compound	case	method	remark	isotropic 177Hf hyperfine parameter at the most spin-polarized atom in charge state 0 [MHz]
interstitial hydrogen near the interface between amorphous HfO2 and the underlying amorphous SiO2	0.4 Å from interface 2 in a-SiO2, bonded to 1 O for q = +1 and to 1 Si for q = -1	HSE06	one site in one model; the H stays a proton, with its electrons on the stack's own atoms; this method missed its lab check	234.0